First-principles data

## monoclinic (P21/c) ZrO2 with Be on 3.12% of the cation sites and compensating vacancies on 1.56% of the O sites, stress-free, one quasi-random Zr31BeO63 cell
PBEsol results
remark: not checked against measurements
calculated electronic band gap (counting any defect levels): 3.60 eV

## tellurium-doped HfO2, monoclinic P21/c polymorph, 12.5% cation-site doping, stress-free, Hf28Te4O64 SQS supercell, one configuration
HSE06 on r2SCAN+rVV10 geometries results
remark: not checked against measurements
calculated electronic band gap (counting any defect levels): 4.27 eV

## Si-doped polar orthorhombic ZrO2 (Pca2₁) with Si on 6.25% of cation sites, +1% biaxially strained (111) film, disorder represented by a single Zr30Si2O64 SQS, concerted polarization flip, polar and spacer layers exchanging roles
HSE06 on r2SCAN+rVV10 geometries results
remark: the polar phase is strongly distorted
calculated electronic band gap (at the transition state): 5.51 eV

## rutile-phase TiO2 with 4 substitutional Ge on the Ti sublattice per 8-formula-unit supercell, stress-free monoclinic Cm structure, one SQS configuration
DD-PBE0 on r2SCAN+rVV10 geometries results
remark: not checked against measurements
calculated electronic band gap: 3.16 eV

## P21/c monoclinic phase of Hf0.5Zr0.5O2 with Fe dopants at 6.25% of cation sites and charge-neutralizing O vacancies at 1.56% of sites, stress-free, Hf15Zr15Fe2O63 SQS supercell, one configuration
PBEsol results
remark: not checked against measurements
calculated electronic band gap (counting any defect levels): 0.96 eV

## h-BN-like bulk AlN (layers kept flat) with 4.17% cation-site Mg and 4.17% anion-site O substitution, stress-free, Al46Mg2N46O2 SQS supercell, one configuration
HSE06 on r2SCAN+rVV10 geometries results
remark: this method missed its lab check
calculated electronic band gap (counting any defect levels): 4.64 eV

## (Al, Ta) co-doped monoclinic Hf0.5Zr0.5O2 (P21/c) with 12.5% Al and 12.5% Ta on the cation sites, stress-free, Hf12Zr12Al4Ta4O64 SQS supercell, one configuration
HSE06 on r2SCAN+rVV10 geometries results
remark: not checked against measurements
calculated electronic band gap (counting any defect levels): 4.98 eV

## In+Ta co-substituted ZrO2 with the tetragonal P42/nmc structure (cation-site fractions: 6.25% In, 6.25% Ta), stress-free, Zr28In2Ta2O64 SQS supercell, one configuration
HSE06 on r2SCAN+rVV10 geometries results
remark: not checked against measurements
calculated electronic band gap (counting any defect levels): 5.48 eV

## wurtzite AlN co-doped with Mg (4.17% of cation sites) and Zr (4.17% of cation sites), stress-free, Al44Mg2Zr2N48 SQS supercell, one configuration
HSE06 on r2SCAN+rVV10 geometries results
remark: this method missed its lab check
calculated electronic band gap (counting any defect levels): 5.00 eV

## wurtzite Al0.67Sc0.33N with Be on 12.5% of the cation sites and compensating vacancies on 4.17% of the N sites, stress-free, Al26Sc16Be6N46 SQS supercell, one configuration
HSE06 results
remark: this method missed its lab check
calculated electronic band gap (counting any defect levels): 2.57 eV

## wurtzite AlN, 180° domain wall, (21-30) wall plane, IDB*-type boundary kinked every 2½ cells, advancing by displacement of its kinks, biaxially strained by +3% in the plane normal to the polar axis
r2SCAN+rVV10 results
remark: not checked against measurements; small changes of the gap are unreliable
calculated electronic band gap (of a single domain, on the supercell's k-mesh): 4.26 eV
calculated electronic band gap (with the walls, on the supercell's k-mesh): 4.16 eV
VBM shift relative to a single domain: 0.07 eV
CBM relative to the single-domain CBM: -0.03 eV

## TiO2 (structure type: anatase), (112) epitaxial film at a biaxial misfit strain of +2%, C2/c phase
DD-PBE0 on r2SCAN+rVV10 geometries results
remark: not checked against measurements
calculated electronic band gap: 3.45 eV

## polar orthorhombic (Pca21) ZrO2 with Sr on 3.12% of the cation sites and compensating vacancies on 1.56% of the O sites, (001) film at -1% biaxial strain, one quasi-random Zr31SrO63 cell, uniform polarization reversal with the polar and spacer layers swapping roles
HSE06 on r2SCAN+rVV10 geometries results
calculated electronic band gap (at the transition state): 5.27 eV

## wurtzite Al0.75Sc0.25N with hafnium substituted on 12.5% of cation sites and a compensating cation-vacancy concentration of 4.17% of cation sites, stress-free, Al28Sc12Hf6N48 SQS supercell, one configuration
HSE06 results
remark: this method missed its lab check
calculated electronic band gap (counting any defect levels): 3.77 eV

## P21/c HfO2 with 12.5% Si on the cation sublattice in a layered arrangement that sequentially fills neighboring cation planes normal to the polar-phase a axis, Hf28Si4O64 cell at its equilibrium lattice parameters
HSE06 results
remark: not checked against measurements
calculated electronic band gap (counting any defect levels): 5.48 eV

## tetragonal P42/nmc ZrO2 co-doped with Y on 3.12% of cation sites and F on 1.56% of anion sites, stress-free, Zr31YO63F SQS supercell, one configuration
HSE06 results
remark: not checked against measurements
calculated electronic band gap (counting any defect levels): 5.73 eV

## perovskite LaScO3, stress-free, space group Pnma
HSE06 on r2SCAN+rVV10 geometries results
remark: not checked against measurements
calculated electronic band gap: 5.87 eV

## polar Pca2₁ ZrO2 containing Al on 6.25% of cation sites together with compensating O-site vacancies on 1.56% of O sites, film orientation (111), biaxial strain +1%, one Zr30Al2O63 SQS, switching path: uniform, via Pbcm, oxygen through the cation planes
HSE06 on r2SCAN+rVV10 geometries results
calculated electronic band gap (at the transition state): 4.90 eV

## polar Pca2₁ orthorhombic HfO2, (011) film, equibiaxial strain -2% (tensile positive)
HSE06 on r2SCAN+rVV10 geometries results
remark: not checked against measurements
calculated electronic band gap: 6.14 eV

## polar Pca2₁ HfO2 containing Fe on 18.8% of cation sites together with compensating O-site vacancies on 4.69% of O sites, stress-free, Hf26Fe6O61 SQS supercell, one configuration
LDA results
remark: not checked against measurements
calculated electronic band gap (counting any defect levels): 0.29 eV

## polar Pca2₁ HfO2 containing Nd on 6.25% of cation sites together with compensating O-site vacancies on 1.56% of O sites, no applied stress, one quasirandom Hf30Nd2O63 supercell, lowest-energy route found for polarity inversion of 32 f.u., path unconstrained
HSE06 on r2SCAN+rVV10 geometries results
remark: 4f levels left out
calculated electronic band gap (at the transition state): 5.06 eV

## GaN, layered hexagonal, buckling suppressed by constraint, Sc dopant on 50% of cation sites, epitaxially strained to the (0001) plane of the wurtzite phase at -1% biaxial strain, single Ga24Sc24N48 SQS
LDA results
remark: the same calculation in HSE06 missed its lab check
calculated electronic band gap (counting any defect levels): 1.34 eV

## the 180° domain wall on (10-10) in wurtzite BN, the zigzag inversion boundary IDB*, at -2% biaxial strain across the polar axis
HSE06 on r2SCAN+rVV10 geometries results
remark: not checked against measurements; small changes of the gap are unreliable
calculated electronic band gap (of a single domain, on the supercell's k-mesh): 6.55 eV
calculated electronic band gap (with the walls, on the supercell's k-mesh): 6.50 eV
VBM shift relative to a single domain: 0.00 eV
CBM relative to the single-domain CBM: -0.05 eV

## antipolar orthorhombic Pbca ZrO2 with a gadolinium cation fraction of 6.25% and a compensating oxygen-vacancy concentration of 1.56% of O sites, epitaxially strained to the (111) plane of the polar phase at -1% biaxial strain, in its own lowest-energy orientation, single Zr30Gd2O63 SQS
LDA results
remark: not checked against measurements; 4f levels left out
calculated electronic band gap (counting any defect levels): 3.33 eV

## bilayer of α-In2Se3 (fourfold side down) in AbBcA CbBaC stacking, stacking notation starts at the bottom, capitals mark anions
optB86b-vdW results
remark: not checked against measurements; rough, as the gap is nearly or fully closed; a layer's own planes slip at some shifts, so it may keep its form only by symmetry; a negative gap means that bands overlap
calculated electronic band gap: -0.03 eV

## polar orthorhombic (Pca21) Hf0.5Zr0.5O2, (111) film at -3% biaxial strain, one quasi-random Hf16Zr16O64 cell, uniform polarization reversal with the polar and spacer layers swapping roles
HSE06 on r2SCAN+rVV10 geometries results
calculated electronic band gap (at the transition state): 5.87 eV

## wurtzite Al0.75Sc0.25N with B on 8.33% of the cation sites, (0001) film at +3% biaxial strain, one quasi-random Al32Sc12B4N48 cell, uniform polarization reversal through the layered hexagonal structure
HSE06 on r2SCAN+rVV10 geometries results
calculated electronic band gap (at the transition state): 2.79 eV

## monoclinic (P21/c) Hf0.5Zr0.5O2 with Y on 3.12% and Sc on 3.12% of cation sites and compensating vacancies on 1.56% of O sites, stress-free, Hf15Zr15YScO63 SQS supercell, one configuration
r2SCAN results
remark: not checked against measurements
calculated electronic band gap (counting any defect levels): 4.05 eV

## Ti-doped tetragonal Hf0.5Zr0.5O2 (P42/nmc) with 6.25% of the cation sites substituted, epitaxially strained to the (111) plane of the polar phase at -3% biaxial strain, in its own lowest-energy orientation, single Hf15Zr15Ti2O64 SQS
r2SCAN results
remark: not checked against measurements; the tetragonal cell is distorted, and is tetragonal only on average
calculated electronic band gap (counting any defect levels): 3.50 eV

## wurtzite GaN doped with 33.3% Dy on the cation sites, stress-free, Ga32Dy16N48 SQS supercell, one configuration
PBEsol results
remark: the same calculation in HSE06 missed its lab check; 4f levels left out
calculated electronic band gap (counting any defect levels): 1.79 eV

## tetragonal HfO2 in P42/nmc with Zr on 25% of cation sites, dopants filling adjacent cation planes in sequence, normal to c of the polar phase, Hf24Zr8O64 cell at its equilibrium lattice parameters
HSE06 results
calculated electronic band gap (counting any defect levels): 6.14 eV

## polar Pca2₁ Hf0.5Zr0.5O2 containing Sr on 3.12% of cation sites together with compensating O-site vacancies on 1.56% of O sites, (001) film, +1% epitaxial strain, one Zr16Hf15SrO63 SQS supercell
HSE06 on r2SCAN+rVV10 geometries results
remark: not checked against measurements
calculated electronic band gap (counting any defect levels): 5.11 eV